Calculated properties

| formula | space group | system | functional | remark | result |
|---|---|---|---|---|---|
| CaPtP | No. 194 | - | SevenNet-l3i5 (machine-learned potential) | - | average volume per atom 20.3 Å^3/atom |
| La2Au4GaGe3 | C222 | Sn substituting for Ge (4-fold site), 1 in 9 | r2SCAN meta-GGA | - | substitution energy E_sub -0.04 eV |
| HfZr3S8 | P2/m | - | r2SCAN+D3(BJ) | - | average spacing between adjacent layers 5.852 Å |
| L12 Fe3Ga | - | (311) slab, 5.4 Å film | HSE06 hybrid DFT | - | magnetic moment 2.15 μB per atom |
| TaSe3 | P21/m | - | rVV10 | - | average DOS within approximately ±0.4 eV of the Fermi level 0.197 states/eV per atom |
| TiSTe | No. 10 | I substitutional on Te, 1 in 8 | r2SCAN+D3(BJ) | - | cell parameter a 6.203 Å; unit-cell edge length b 3.514 Å; c 6.479 Å; avg. dopant–NN distance (3 neighbors) 2.856 Å; ΔV/V (per-atom volumes) 0.850 % |
| MgTa2Se2S2 | No. 58 | - | SOGGA | doubtful: the gap is so narrow that the bands may be inverted | CBM effective mass 0.54 m₀ |
| NbW3Se6Te2 | No. 156 | S substitutional on Te (site 1 of 2), 1 in 8 | r2SCAN+rVV10 | - | average DOS within approximately ±0.4 eV of the Fermi level 0.246 states/eV per atom |
| rock-salt MgSe | No. 225 | Mn substitutional on Mg, 1 in 27 | DFT (PBEsol) | - | substitution energy E_sub 2.08 eV |
| thortveitite-type In2Si2O7 | - | Ta substitutional on In, 1 in 6 | DFT (PBEsol) | - | computed max. energy gap near EF 2.275 eV; computed energy separation between the highest filled and lowest empty states 0.730 eV |
| cubic In2Ge2O7 | - | S substitutional on O (2-fold site), 1 in 28 | AM05 | doubtful: it includes the strain energy of another functional's geometry | substitution energy E_sub 3.67 eV |
| stillwellite-type PbBPO5 | - | neutral H in an interstitial position, 24-atom cell, from the pure elements | r2SCAN meta-GGA | - | defect formation energy 2.94 eV |